Computed values

When the point defect Cl(O) in orthorhombic BaAl4O7 in Pmn2_1 (site 4b at 0.13 0.73 0.83, in the growth that favours it most) is calculated with r2SCAN with HSE06 band edges, the formation energy with Fermi level in mid gap is 0.32 eV.

When interstitial H in orthorhombic SiS2 in Ibam (in the growth that favours it most) is calculated with r2SCAN+rVV10 with HSE06 band edges, the formation energy with Fermi level in mid gap is 2.06 eV.

When the point defect F(O) in monoclinic silver(I) permanganate in P2_1/c (site 4e at 0.23 0.56 0.48, in equilibrium with the phases into which the crystal would decompose) is calculated with r2SCAN with HSE06 band edges, the formation energy with Fermi level in mid gap is 0.63 eV.

We ran r2SCAN+rVV10 with HSE06 band edges on the point defect V(As) in orthorhombic Sr3SnAs4 in Pnma (site 4c at 0.18 0.25 0.79, in the growth that favours it most) (remark: further charges may be stable) and found that its formation energy with Fermi level in mid gap is 0.91 eV.

We ran r2SCAN with HSE06 band edges on O vacancy in La3SbO3 in C2/m (site 4i at 0.31 0 0.59, in the growth that favours it most) and found that its formation energy with Fermi level in mid gap is 0.85 eV.

When Se on P's site in beta-CdP2 in P43212 (site 8b at 0.02 0.02 0.63, in the growth that favours it most) is calculated with r2SCAN with HSE06 band edges (remark: further charges may be stable), the formation energy with Fermi level in mid gap is 1.47 eV.

We ran r2SCAN with HSE06 band edges on the point defect H(i) in rhombohedral In3AlO6 in R-3 (in the growth that favours it most) and found that its formation energy with Fermi level in mid gap is 0.08 eV.

When the point defect C(N) in monoclinic Li4Ca2MgSi2N6 in C2/m (site 4i at 0.38 0 0.69, in the growth that favours it most) is calculated with r2SCAN with HSE06 band edges, the formation energy with Fermi level in mid gap is 0.86 eV.

When the point defect N(Te) in rhombohedral InGeTe3 in R-3 (in the growth that favours it most) is calculated with r2SCAN+rVV10 with HSE06 band edges (remark: further charges may be stable), the formation energy with Fermi level in mid gap is 3.12 eV.

When substitutional Sm on the Ag site in Ag2In2SeS3 in #5 (growth conditions giving the lowest defect formation energy) is calculated with r2SCAN+rVV10 with HSE06 band edges (remark: further charges may be stable), the formation energy with Fermi level in mid gap is 1.83 eV.

We ran r2SCAN+rVV10 with HSE06 band edges on the point defect F(S) in monoclinic niobium trisulphide in P2_1/c (site 4e at 0.13 0.07 0.92, in the growth that favours it most) (remark: further charges may be stable) and found that its formation energy with Fermi level in mid gap is 0.99 eV.

We ran r2SCAN with HSE06 band edges on the point defect N(O) in orthorhombic bismuth orthotantalate in Pnna (site 8e at 0.08 0.1 0.91, in the growth that favours it most) (remark: further charges may be stable) and found that its formation energy with Fermi level in mid gap is 2.67 eV.

We ran r2SCAN+rVV10 with HSE06 band edges on the point defect Bi(In) in monoclinic BiIn3Te6 in P2_1/m (site 2e at 0.85 0.25 0.31, in the growth that favours it most) (remark: further charges may be stable) and found that its formation energy with Fermi level in mid gap is 0.00 eV.

When the point defect Li(Cd) in orthorhombic Cu2CdGeSe2S2 in Fmm2 (in the growth that favours it most) is calculated with r2SCAN with HSE06 band edges, the formation energy with Fermi level in mid gap is 0.10 eV.

We ran r2SCAN with HSE06 band edges on O vacancy in SrSiO3 in Pm-3m (in the growth that favours it most) (remark: further charges may be stable) and found that its formation energy with Fermi level in mid gap is -0.44 eV.

When interstitial Se in Mg2CdSe3 in Cc (in the growth that favours it most) is calculated with r2SCAN+rVV10 with HSE06 band edges, the formation energy with Fermi level in mid gap is 1.73 eV.

When the point defect Si(i) in two-layer pseudowollastonite (monocalcium silicate) (in the growth that favours it most) is calculated with r2SCAN with HSE06 band edges (remark: further charges may be stable), the formation energy with Fermi level in mid gap is 2.17 eV.

We ran r2SCAN with HSE06 band edges on C on N's site in ScAl7N8 in Cm (site 4b at 0.03 0.26 0.18, in the growth that favours it most) (remark: further charges may be stable) and found that its formation energy with Fermi level in mid gap is 1.82 eV.

We ran r2SCAN with HSE06 band edges on the point defect C(P) in hexagonal Sr3(BO3)P in P6_3/mmc (in the growth that favours it most) and found that its formation energy with Fermi level in mid gap is 3.71 eV.

We ran r2SCAN+rVV10 with HSE06 band edges on the point defect Al(Zn) in rhombohedral CdZnTe2 in R3m (in the growth that favours it most) and found that its formation energy with Fermi level in mid gap is 0.09 eV.

We ran r2SCAN with HSE06 band edges on the point defect Al(Zn) in stannite copper zinc tin sulphide (in the growth that favours it most) and found that its formation energy with Fermi level in mid gap is 0.42 eV.

We ran r2SCAN with HSE06 band edges on the point defect Mo(As) in rhombohedral SrZr4(AsO4)6 in R-3 (in the growth that favours it most) (remark: further charges may be stable) and found that its formation energy with Fermi level in mid gap is 0.36 eV.

When the point defect V(S) in tetragonal Ga2SiS in I-42d (in the growth that favours it most) is calculated with r2SCAN with HSE06 band edges (remark: further charges may be stable), the formation energy with Fermi level in mid gap is 1.85 eV.

When the point defect Al(Ge) in rhombohedral CuGeAsS in R3m (in the growth that favours it most) is calculated with r2SCAN with HSE06 band edges, the formation energy with Fermi level in mid gap is 0.83 eV.